Within DFT (r2SCAN), Fe₃GaGe₂ (space group P6/mmm, hexagonal) is found to have a net magnetic moment μ of 0.00 Bohr magnetons per atom.